Computed values

PET-OMat-S+D3(BJ) (machine-learned potential) gives ordered MoS0.5Se1.5 (No. 156) ((0001)-plane biaxial strain: -1.5%) an E_strain of 6.146 meV/atom and a mean in-plane normal stress in the tension-positive convention of -3.502 GPa.